Computed values

compound, symmetry, case, method, remark, result
trigonal NaLiNb2Te4, P-3m1, -, r2SCAN, -, orientationally averaged effective hole mass (harmonic average) 0.815 m0; G_VRH 33.87 GPa; Hill Young's modulus EH 83.65 GPa; C11 107.0 GPa; C12 29.95 GPa
trigonal Ca2NiPtO6, P-3m1, -, r2SCAN, -, orientationally averaged effective hole mass (harmonic average) 2.446 m0
monoclinic Hg2MgZn3S6, Pm, -, GLLB-SC, -, orientationally averaged effective hole mass (harmonic average) 0.480 m0
orthorhombic LaTiNO2, Pmma, -, r2SCAN, -, orientationally averaged effective hole mass (harmonic average) 0.497 m0
LuInCl2Br4, C2, -, MGGAC, -, orientationally averaged effective hole mass (harmonic average) 1.683 m0
orthorhombic KNaCu2S2, Pnnm, -, r2SCAN, -, orientationally averaged effective hole mass (harmonic average) 0.292 m0; relative energy E_rel (reference: Imm2 ordering) -1.360 meV/atom
tetragonal Hg2Zn5Se7, I-4m2, -, vdW-DF-cx, -, orientationally averaged effective hole mass (harmonic average) 0.148 m0
monoclinic C4Cl6, C2/m, under an applied pressure of 1.5 GPa, vdW-DF3-opt1, doubtful, orientationally averaged effective hole mass (harmonic average) 1.722 m0
CsGaSe3, Cc, -, PBEsol, -, orientationally averaged effective hole mass (harmonic average) 1.278 m0
tetragonal LaTaO4, P-4m2, -, PBEsol, -, orientationally averaged effective hole mass (harmonic average) 6.293 m0
monoclinic Hf2Zr2S5Se3, Pm, -, LDA, -, orientationally averaged effective hole mass (harmonic average) 0.257 m0
SnS2, -, sheet, LDA, -, orientationally averaged effective hole mass (harmonic average) 0.450 m0
monoclinic CuBiO2, P21/m, -, rev-vdW-DF2, -, orientationally averaged effective hole mass (harmonic average) 1.330 m0; G_VRH 20.97 GPa; Hill Young's modulus EH 55.26 GPa; ν_VRH 0.318; vL (polycrystal) 3.185 km/s
SiN2, Pa-3, -1.2% biaxial strain in the (001) plane, GFN1-xTB (tight binding), doubtful, orientationally averaged effective hole mass (harmonic average) 1.205 m0
monoclinic Sr5CaO6, C2/m, -, LDA, -, orientationally averaged effective hole mass (harmonic average) 0.802 m0
AcCuTeO6, P312, -, r2SCAN, doubtful, orientationally averaged effective hole mass (harmonic average) 5.100 m0
C20H8N2S4, P21, at 3 GPa, r2SCAN+D3(BJ), -, orientationally averaged effective hole mass (harmonic average) 1.487 m0
C12H10Cl2ZnN2O4, P-1, "+3% uniaxial strain along [100], other dimensions held", rVV10, doubtful, orientationally averaged effective hole mass (harmonic average) 1.807 m0
Cu2ZnZrS4, Pmn21, -, BLYP, -, orientationally averaged effective hole mass (harmonic average) 1.149 m0
Al2SeSCl2, Pm, "+2.4% uniaxial strain along [010], other dimensions held", rev-vdW-DF2, -, orientationally averaged effective hole mass (harmonic average) 1.430 m0; median energy of optical transitions 7.059 eV
triclinic WOBr2I2, P1, -, r2SCAN+rVV10, doubtful, orientationally averaged effective hole mass (harmonic average) 1.254 m0
rhombohedral AgAu3Bi4O8, R-3m, -, TASK, -, orientationally averaged effective hole mass (harmonic average) 1.041 m0
orthorhombic AuAlO2, Pna21, fixed AgAlO2 cell, r2SCAN, -, orientationally averaged effective hole mass (harmonic average) 2.518 m0
rhombohedral YOBr, R-3m, fixed YOCl cell, r2SCAN+rVV10, -, orientationally averaged effective hole mass (harmonic average) 1.008 m0